Computed values

Q: What does ωB97M-V with measured sublimation enthalpies give for the reaction Ru(EtCp)2(g) + 4 chd(g) → Ru(s) + 19/3 C6H6(g) + 6 H2(g) (chd: 1,3-cyclohexadiene) (remark: this method missed its lab check)?
A: The heat of reaction at 298 K (ΔH) is -0.26 eV.

Q: What does ωB97M-V with measured sublimation enthalpies give for the reaction Ir(C2H4)2(acac)(g) → Ir(s) + 2 C2H4(g) + 3/2 C2H2(g) + 2 CO(g) + 2 H2(g) (acac: acetylacetonate) (remark: this method missed its lab check)?
A: The heat of reaction at 298 K (ΔH) is 5.03 eV.

Q: What does ωB97M-V with measured sublimation enthalpies give for deposition of solid Mo from gaseous MoO2F2 and H2 by MoO2F2 + 3 H2 → Mo + 2 H2O + 2 HF, with all other species gaseous (remark: this method missed its lab check)?
A: The heat of reaction at 298 K (ΔH) is -1.18 eV.

Q: What does ωB97M-V with measured sublimation enthalpies give for the reaction Rh(EtCp)(cod)(g) + 15 (CH3)2NNH2(g) → Rh(s) + 15 CH3NCH2(g) + 15 HCN(g) + 51/2 H2(g) (cod: 1,5-cyclooctadiene) (remark: this method missed its lab check)?
A: The heat of reaction at 298 K (ΔH) is 21.29 eV.